{"compound": "Mg3NiO4", "space_group": "Pm-3m", "method": "derived from the RPA on the spins' coupling (on r2SCAN+U's orbitals)", "lead of the best antiparallel order over parallel spins by the RPA [meV per magnetic atom]": 135}